Computed values

1. monoclinic W₄Se₃Te₅ [#6], Sb on the Te site (site 4 of 5), 10% Sb substitution: rev-vdW-DF2 density of electronic states g(E) within roughly 0.4 eV on either side of the Fermi level 0.328 states/eV per atom
2. tetragonal Hf₂Au [#139], Nb on the Hf site, 25% Nb substitution: WC+SOC density of electronic states g(E) within roughly 0.4 eV on either side of the Fermi level 0.839 states/eV per atom
3. BaGa3Au2 [P-3m1]: LDA density of electronic states g(E) within roughly 0.4 eV on either side of the Fermi level 0.407 states/eV per atom
4. tetragonal CoNiSi₄ [#123]: RPBE density of electronic states g(E) within roughly 0.4 eV on either side of the Fermi level 0.190 states/eV per atom
5. CrMoN2 [P3m1], neutral N vacancy (site 4 of 4), 32-atom cell: r²SCAN density of electronic states g(E) within roughly 0.4 eV on either side of the Fermi level 0.514 states/eV per atom
6. orthorhombic VW₂NbS₈ [#25]: PBE+D3(BJ) density of electronic states g(E) within roughly 0.4 eV on either side of the Fermi level 0.333 states/eV per atom, DOS spin polarization near EF -10.96 %, largest local magnetic moment (spin contribution) 0.568 Bohr magnetons
7. monoclinic TiV₃O₈ [#12]: RPBE density of electronic states g(E) within roughly 0.4 eV on either side of the Fermi level 0.485 states/eV per atom, DOS spin polarization near EF 89.26 %, largest local magnetic moment (spin contribution) 1.009 Bohr magnetons
8. A15 Ti₃Ir, neutral Ti-on-Ir antisite defect, 32-site supercell: rev-vdW-DF2 (remark: doubtful: the average over energy may be far from the value at the Fermi level itself, and can even change the other way) density of electronic states g(E) within roughly 0.4 eV on either side of the Fermi level 1.376 states/eV per atom
9. SnPt2Se6 [R-3]: LDA density of electronic states g(E) within roughly 0.4 eV on either side of the Fermi level 0.191 states/eV per atom
10. hexagonal Rb₆PAs [#187], neutral vacant Rb site (next to 3 As, 1 P and 7 Rb), 24-site supercell: PBE density of electronic states g(E) within roughly 0.4 eV on either side of the Fermi level 0.367 states/eV per atom
11. beta-molybdenum diboride [#166], neutral interstitial H, 24-site supercell: PBE density of electronic states g(E) within roughly 0.4 eV on either side of the Fermi level 0.276 states/eV per atom
12. Zr2CN [Pmmm], neutral N interstitial, under +3% of biaxial strain in the (100) plane ({110} on the underlying cubic axes), 32-atom cell: PBEsol density of electronic states g(E) within roughly 0.4 eV on either side of the Fermi level 0.269 states/eV per atom
13. FeIn2S4 [Fd-3m], Co substituting for In, 25% Co: PBE density of electronic states g(E) within roughly 0.4 eV on either side of the Fermi level 0.506 states/eV per atom, DOS spin polarization near EF -56.11 %, total spin magnetic moment of the cell 7.999 Bohr magnetons, largest local magnetic moment (spin contribution) 3.298 Bohr magnetons
14. VNb2CN2 [P-6m2]: r²SCAN density of electronic states g(E) within roughly 0.4 eV on either side of the Fermi level 0.412 states/eV per atom
15. Zr3Ag [Pm-3m], neutral Zr vacancy (site 2 of 2), 32-atom cell: PBEsol density of electronic states g(E) within roughly 0.4 eV on either side of the Fermi level 1.276 states/eV per atom
16. orthorhombic Ni₄GeSi₃ [#38], Al on the Si site (6-fold site), 8.33% Al substitution: r²SCAN density of electronic states g(E) within roughly 0.4 eV on either side of the Fermi level 0.257 states/eV per atom
17. rock-salt zirconium nitride [#225]: r2SCAN+SOC density of electronic states g(E) within roughly 0.4 eV on either side of the Fermi level 0.314 states/eV per atom
18. monoclinic Al₄Hf₂C₅ [#12]: PBEsol density of electronic states g(E) within roughly 0.4 eV on either side of the Fermi level 0.148 states/eV per atom
19. Zr4Co7Si6 [Im-3m], W substituting for Zr, 1 in 8: PBEsol density of electronic states g(E) within roughly 0.4 eV on either side of the Fermi level 0.565 states/eV per atom, DOS spin polarization near EF 2.20 %, total spin magnetic moment of the cell 0.815 Bohr magnetons, largest local magnetic moment (spin contribution) 0.194 Bohr magnetons
20. rhombohedral Sn₂GeSi₅ [#160]: PBEsol density of electronic states g(E) within roughly 0.4 eV on either side of the Fermi level 0.080 states/eV per atom
21. trigonal Cd₂SnSSe₂ [#156], Ga on the Cd site (next to 6 Se), 25% Ga substitution: PW91 density of electronic states g(E) within roughly 0.4 eV on either side of the Fermi level 0.205 states/eV per atom
22. B20 PtAl [#198], neutral vacant Pt site, 32-site supercell: PBEsol (remark: doubtful) density of electronic states g(E) within roughly 0.4 eV on either side of the Fermi level 0.199 states/eV per atom
23. TaMoC2 [P-6m2], Nb substituting for Ta, 25% Nb: PBEsol density of electronic states g(E) within roughly 0.4 eV on either side of the Fermi level 0.508 states/eV per atom
24. PbSiGe2 [P-4m2], Ga substituting for Si, 25% Ga: LDA density of electronic states g(E) within roughly 0.4 eV on either side of the Fermi level 0.223 states/eV per atom